Q: What does PBEsol give for the band of the O-H stretch of OH bonded to Hf (the 3rd highest in wavenumber of 3 such; one mode per cell) at the reacting site before the step Hf-O-H* + HfCl4 → Hf-O-HfCl3* + HCl (earlier: HfCl4 binds at O-H and loses Cl as HCl, then H2O replaces the grafted group's Cl with OH, releasing HCl (three times)) on Q³ α-cristobalite SiO2(101) surface (4.9 SiOH nm⁻²) (cell area 1.6 nm²)?
A: The mean bond distance of the stretching bonds is 0.973 Å.

Task: estimate the r2SCAN result for an O atom (bonded to 2 Ga and 1 Zn; 3.04 Å from the defect) at interstitial H (charge +1; as a hydroxyl; nearest metals Ga at 2.4 Å, Ga at 2.6 Å, Ga at 2.6 Å, Ga at 2.8 Å and Ga at 3.4 Å) in amorphous Ga-Zn oxide (Ga:Zn = 5:1) (remark: such values missed their lab check; a learned potential made the glass; includes a lasting rearrangement of the glass).
Answer: nuclear quadrupole coupling constant C_Q of ¹⁷O 4.71 MHz and EFG asymmetry parameter η 0.62

Q: What does DD-PBE0 give for the H2 interstitial in amorphous In-Ga oxide with a cation ratio of In:Ga = 1:5 (mean across sites adjacent to voids) (remark: a learned potential made the glass; not checked against measurements)?
A: The lowest single-jump migration energy E_m of H2 (charge 0) is 0.96 eV and the lowest activation energy E_a for single-step conversion of H2 to an M–H/OH pair at net charge 0 is 0.88 eV.

Task: estimate the r²SCAN+rVV10 result for EtSH adsorbed on bare bixbyite Y2O3(111) (molecular adsorbate, areal density 0.52 nm⁻²) (remark: at best metastable, as a reacted form is lower in r2SCAN+rVV10).
Answer: shortest bond length between an S atom of the adsorbate and an Y atom of the surface 3.07 Å and largest S-C bond length change, adsorbed minus free molecule 0.012 Å

Q: What does r2SCAN give for O-vacancy defect in a-In-Ga-Zn-O of metal composition In:Ga:Zn = 10:1:1 (atomic) (N = 177 atoms, sample 4) (remark: a learned potential made the glass; not checked against measurements; a lower path may be missing)?
A: The long-range diffusion barrier relative to the most stable site, q = +2 is 1.26 eV.

Q: What does r2SCAN give for an In atom (bonded to 6 O; to 5 O without the defect; 3.28 Å from the defect) at interstitial H (charge -1; as a hydroxyl; nearest metals Zn at 2.6 Å, Zn at 2.7 Å, Zn at 2.8 Å, In at 2.9 Å and In at 3.3 Å) in a-InGaZnO4 model prepared by cooling at 270 K/ps (remark: such values missed their lab check, which had only other elements; a learned potential made the glass; metals trap two of the electrons, and in HSE06 such forms are almost never as stable as charge +1; includes a lasting rearrangement of the glass)?
A: The C_Q (e²qQ/h) of ¹¹⁵In is 165 MHz and the EFG asymmetry parameter η is 0.84.

Task: estimate the r²SCAN+rVV10 result for an antipolar o-Hf0.5Zr0.5O2 (100) film (Pbca, freestanding, 6 cation layers thick) (indexing cell: 10.0 × 5.2 × 5.1 Å, cation order: alternating Hf/Zr planes, H2O coverage: 2 per 27 Å² cell on each face) (remark: not checked against measurements).
Answer: average net cation charge from Bader analysis in cation layer 1 from the surface, mean of both surfaces 2.68 e, average net cation charge from Bader analysis in cation layer 2 from the surface, mean of both surfaces 2.67 e and average net cation charge from Bader analysis in cation layer 3 from the surface, mean of both surfaces 2.67 e

Q: What does PBE0-D4//rev-vdW-DF2 give for the sublimation 1/2 In2(CH2SiMe3)4(OiPr)2(s) → InC11H29OSi2(g) (CH2SiMe3 has SMILES C[Si](C)(C)[CH2-]) (P-1 molecular crystal with 2 formula units in the primitive unit cell) (remark: the same calculation in rev-vdW-DF2 missed its lab check on differences between like compounds)?
A: The vibrationless sublimation energy Δ_subE at 0 K is 175.1 kJ/mol and the Δ_subH at 298 K (approximated by static Δ_subE − 2RT) is 170.1 kJ/mol.

Q: What does RPBE//rev-vdW-DF2 give for the reaction SiCl2N(CH3)2* → SiClN(CH3)2* + Cl* on Si-terminated NbSi2(10-12)?
A: The barrier height from the adsorbed reactant to the transition state is 0.63 eV.

Q: What does r²SCAN+rVV10 give for a free-standing (100) film of 8 cation layers cut from tetragonal (P42/nmc) ZrO2 (indexed on a 3.6 × 3.6 × 5.2 Å cell, bare) (remark: not checked against measurements; the film left that phase as it relaxed, and what it became depends on the search)?
A: The layer-averaged bond length for cation layer 1 (layer 1 outermost, both faces averaged) is 2.114 Å, the layer-averaged bond length for cation layer 2 (layer 1 outermost, both faces averaged) is 2.142 Å, the layer-averaged bond length for cation layer 3 (layer 1 outermost, both faces averaged) is 2.122 Å and the layer-averaged bond length for cation layer 4 (layer 1 outermost, both faces averaged) is 2.132 Å.

Task: estimate the HISS result for a V_{Si} center in hafnon (HfSiO4) (total magnetic moment 1 μB for q = -3 and 0 μB for q = -4, metastable configuration at q = -4) (remark: one charge is never the lowest (negative U); such barriers missed their lab check, and real ones can be far lower).
Answer: electron capture barrier E_b (classical, CCD, initial charge state q = -3) 1.11 eV, non-radiative electron-capture barrier by Marcus theory, starting from charge state -3 0.95 eV and E_b (Marcus), hole capture, q = -4 0.56 eV

Q: What does r²SCAN+rVV10 give for a gain peak (mostly the C-H stretch of CH2 bonded to C and N; the lower in wavenumber of 2 such) in the infrared difference spectrum (after less before, reacting groups only, field normal to the surface, 20 cm-1 line width) of the step N-H* + Hf(NEtMe)4 → N-Hf(NEtMe)3* + HNEtMe on AlN(10-10) passivated with one NH2 group on every outermost Al and one H atom on every outermost N (cell area 0.9 nm²) (remark: not checked against measurements; noisy force constants; the product may have lower forms)?
A: The IR intensity gain per cell, expressed as a single line of equal peak height is 68 km/mol.

Q: What does transition-state theory on r²SCAN+rVV10 give for the reaction Mo(CO)6 → Mo(CO)5* + CO* at a full inhibitor layer of acetylacetone (enol) (bound by Hacac → C5H7O2* + ½ H2; 3.3 per nm²) on bare (110) face of molybdenum (1.54 nm² slab cell, gas phase at 10 Pa) (remark: not checked against measurements; from a constrained structure, not a true saddle; with estimated vibrations)?
A: The Arrhenius activation energy of the reaction from the adsorbed state at 250 °C is 1.22 eV, the log10 of the frequency factor for reaction of the adsorbed molecule in s⁻¹ at 250 °C is 9.0, the log10(k/s⁻¹) from the adsorbed state at 250 °C is -2.8, the log10 of the back-reaction rate constant in s⁻¹ at 250 °C is 8.8 and the log₁₀ of the forward reaction rate per surface site (s⁻¹) at 250 °C, back reaction ignored is -11.6.

Q: What does scalar-relativistic LDA give for the Te–Cs pair (neutral atoms, isolated) (lowest-energy state found, classical scattering from the repulsive branch, as a function of c.m. collision energy) (remark: not checked against measurements)?
A: The momentum transfer cross-section σ_mt at a collision energy of 100 eV is 6.39 Å², the momentum transfer cross-section σ_mt at a collision energy of 300 eV is 3.95 Å², the momentum transfer cross-section σ_mt at a collision energy of 1000 eV is 2.17 Å² and the momentum transfer cross-section σ_mt at a collision energy of 3000 eV is 1.14 Å².

Task: estimate the optB88-vdW//rev-vdW-DF2 result for the reaction Al(N(CH3)2)Cl2* → AlCl2* + N(CH3)2* on Al/Ir-terminated IrAl(110) (remark: the same calculation in rev-vdW-DF2 missed its lab check).
Answer: barrier height from the adsorbed reactant to the transition state 1.00 eV and E_TS relative to the gas-phase reactant -1.62 eV

Q: What does PBEsol give for the Si surface vacancy on MnP-structured NiSi(010) with mixed Ni–Si termination (bulk-truncated surface) (remark: not checked against measurements; its lowest form is 2 × Si vacancy plus Si on Ni's site plus Ni adatom; a lower form of the defect may exist; this ideal face wouldn't be stable in equilibrium)?
A: The 300 °C effective formation energy referred to the bulk crystal at stoichiometry is 0.88 eV.

Task: estimate the r²SCAN+rVV10//rev-vdW-DF2 result for an adlayer of acac on Ni-terminated δ-Ni2Si(100) (axes b < a < c) (1.57 nm² cell, acac: acetylacetonate) (remark: not checked against measurements; lies above a mixture of thinner and denser layers in rev-vdW-DF2).
Answer: ΔE_f per adsorbate at θ = 2.5 nm⁻² (ref. CH4(g), H2O(g), H2(g)) 4.74 eV

Task: estimate the a collision-limit estimate on r²SCAN-D4//PBE0-D3(BJ) result for the gas-phase reaction [La(iBu)3]2 → 2 La(iBu)3 (remark: not checked against measurements).
Answer: log10 of an upper bound on the high-pressure rate constant in s⁻¹ at 200 °C 2.5, log10 of an upper bound on the high-pressure rate constant in s⁻¹ at 300 °C 5.5 and log10 of an upper bound on the high-pressure rate constant in s⁻¹ at 400 °C 7.6

Q: What does PBEsol give for orthorhombic Lu6Ni2Sn [Immm] (crystal structure from r²SCAN, cell edges a, b, c in order of increasing length)?
A: The Sharvin conductance per unit area through the (001) plane is 0.190 ×10¹⁵ S/m², the Sharvin conductance per unit area through the (100) plane is 0.221 ×10¹⁵ S/m², the Sharvin conductance per unit area through the (010) plane is 0.198 ×10¹⁵ S/m², the Sharvin conductance per unit area through the (110) plane is 0.210 ×10¹⁵ S/m², the Sharvin conductance per unit area through the (101) plane is 0.210 ×10¹⁵ S/m² and the Sharvin conductance per unit area through the (011) plane is 0.194 ×10¹⁵ S/m².

Task: estimate the HSE06 result for a Si vacancy near the interface of HfO2 on Si(001) (8.5 Å into the Si from interface 1, the upper (001) face of Si against HfO2, at a site bonded to 4 Si) (remark: one site in one model; the defect moves or rebonds away from this site; not converged with the cell's size; this method missed its lab check).
Answer: trap energy E_T − E_V for the -1/-2 transition, with respect to the a-HfO2 valence band 3.30 eV and thermodynamic transition level (-1/-2), energy below the conduction band minimum of amorphous HfO2 2.26 eV

Task: estimate the LAK on r²SCAN geometries result for an In atom (with a share of the trapped electrons; neighbours O at 2.22, 2.24, 2.26, 2.27, 2.30 and 2.58 Å; nearest metal In at 2.89 Å; 4.71 Å from the defect) at interstitial H (charge -1; as a hydroxyl; nearest metals Zn at 2.3 Å, In at 2.5 Å, Ga at 2.6 Å, In at 2.8 Å and In at 3.4 Å) in amorphous In-Ga-Zn oxide (In:Ga:Zn = 3:2:1) (remark: such values missed their lab check, which had only other elements; a learned potential made the glass; it may ionize in a larger cell; metals trap two of the electrons, and in HSE06 such forms are almost never as stable as charge +1).
Answer: C_Q (e²qQ/h) of ¹¹⁵In 180 MHz and EFG asymmetry parameter η 0.89

Task: estimate the HSE06 ΔSCF result for an O atom (bonded to 2 Si at 1.64 Å with an angle of 134°; 2.7 Å from the defect's centre; 0.2 Å into the amorphous SiO2 from the interface) at a regular Si-Si bond with added H (charge +1; 1.2 Å into the Si from the interface) in a stack of nitrogen-containing SiO2 on the (001) surface of silicon (remark: atoms' shifts narrowly missed their lab check; one small model of the interface).
Answer: O 1s BE shift (reference: mean peak position inside the amorphous SiO2, defect absent) 0.03 eV

Task: estimate the r²SCAN with HSE06 band edges result for Sb on Y's site in YAl3N4 [Cm] (an ordered alloy) (remark: the host's gap may be too narrow).
Answer: E(2+/+) - E_VBM 2.54 eV, E_CBM - E(2+/+) 1.17 eV, E(+/0) - E_VBM 2.79 eV and E_CBM - E(+/0) 0.92 eV

Task: estimate the RPBE result for trivalent Si center back-bonded to two N atoms and one O atom near the Si(001)/Si2N2O interface (3.5 Å into the amorphous Si2N2O from interface 1, total charge 0, reaction: Si• + HCl → Si-Cl + H) (remark: one path at one site in one model; an end point may not be fully relaxed; the path dips below its start; the products have a lower arrangement; not checked against measurements).
Answer: energy of reaction (final minus initial state) 0.25 eV